First-principles data

* a free-standing (110) film of 8 cation layers cut from monoclinic (P21/c) Hf0.5Zr0.5O2, Hf and Zr in alternate planes, with 2 H2O taken up on each face per 38 Å² cell: r2SCAN+rVV10 (remark: not checked against measurements) Δd_1,2/d_bulk (cation layers counted from the surface, average of both surfaces) -6.3 %, Δd_2,3/d_bulk (cation layers counted from the surface, average of both surfaces) 2.5 %, Δd_3,4/d_bulk (cation layers counted from the surface, average of both surfaces) -1.7 %, Δd_4,5/d_bulk (cation layers counted from the surface, average of both surfaces) 1.0 %
* freestanding (001)-oriented monoclinic HfO2 (P21/c) thin film with a thickness of 12 cation layers, without adsorbed species: r2SCAN+rVV10 (remark: this method missed its lab check) Δd_1,2/d_bulk (cation layers counted from the surface, average of both surfaces) 1.4 %, Δd_2,3/d_bulk (cation layers counted from the surface, average of both surfaces) 1.0 %, Δd_3,4/d_bulk (cation layers counted from the surface, average of both surfaces) 0.4 %, Δd_4,5/d_bulk (cation layers counted from the surface, average of both surfaces) 0.2 %, Δd_5,6/d_bulk (cation layers counted from the surface, average of both surfaces) 0.0 %, Δd_6,7/d_bulk (cation layers counted from the surface, average of both surfaces) 0.0 %
* vacuum-separated ZrO2 (001) slab containing 6 cation planes and constructed from the non-centrosymmetric orthorhombic structure (space group Pca2_1), P along [001], double-sided H2O adsorption (2 per face) with 1 H⁺ removed at P+ and re-adsorbed at P−, all per 27 Å² cell: r2SCAN+rVV10 (remark: not checked against measurements) percent change in the distance between cation planes 1 and 2 with respect to the bulk (counting from the positively polarized surface) -0.3 %, percent change in the distance between cation planes 2 and 3 with respect to the bulk (counting from the positively polarized surface) -0.6 %, percent change in the distance between cation planes 3 and 4 with respect to the bulk (counting from the positively polarized surface) -0.3 %, percent change in the distance between cation planes 4 and 5 with respect to the bulk (counting from the positively polarized surface) 0.1 %, percent change in the distance between cation planes 5 and 6 with respect to the bulk (counting from the positively polarized surface) -0.6 %